We ran r2SCAN+rVV10 on a Pb dopant on a Sb site in Y4SiSb2 (space group I-42d, no. 122) (1 out of 8) and found that its density of electronic states g(E) within roughly 0.4 eV on either side of the Fermi level is 0.739 states/eV per atom.
When a (110) film of Sr2Ir (about 8 Å thick, with Pt for the outermost Ir) is calculated with HISS, the electron work function is 2.73 eV.
We ran DFT-PBEsol on Hf3Pt2NiAl3 (space group P-62m, no. 189) and found that its cell volume per atom is 16.5 Å3/atom.
We ran optPBE-vdW on Pb3Sn2SSe4 (1 0 0) (space group I4/mmm, no. 139) (8.5 Å slab) (remark: doubtful: it includes the strain energy of another functional's geometry) and found that its γ_surf is 0.36 J m⁻².
When a thin (11-20)-oriented layer of magnesium carbodiimide (around 8 angstroms thick, outermost magnesium swapped out for barium) is calculated with EV93, the electron affinity (EA) is 1.20 eV.
We ran DFT-PBEsol on a Ca dopant on a Sr site (5-fold site) in Sr5InGa5 (space group P-6m2, no. 187) (1 out of 15) and found that its substitution energy E_sub is -0.11 eV.
We ran DFT-HSE06 on K2HgSeTe (space group P2_1/m, no. 11) and found that its computed E_g is 1.50 eV.
We ran DFT-HSE06 on a S dopant on a N site (next to 2 Hf, 2 Nb and 2 Ti) in HfTi2NbN4 (space group Cmmm, no. 65) (1 out of 16) and found that its density of electronic states g(E) within roughly 0.4 eV on either side of the Fermi level is 0.252 states/eV per atom.
When a neutral N self-interstitial in BaLaNO (space group Pmc2_1, no. 26) (32 atoms/cell) is calculated with DFT-r2SCAN (remark: doubtful: it relaxed to a cell whose proportions differ from the given one's by over 8%), the net magnetic moment of the simulation cell (spin only) is 1 μB and the largest atomic spin magnetic moment is 0.184 μB.
We ran DFT-r2SCAN on a neutral Mg vacancy in Mg2MnSe3 (space group Cm) (30-atom cell, from the pure elements) (remark: not the ground state) and found that its formation energy is 4.75 eV.
We ran DFT-HSE06 on the (010) surface of Pb3CdSnTe5 (space group Cm) (4.5 Å film) and found that its computed E_g is 1.72 eV.
We ran DFT-HSE06 on Zr2Pt2Ga (space group C2/c) (remark: doubtful: it includes the strain energy of another functional's geometry) and found that its ΔH_f is -1.08 eV atom⁻¹.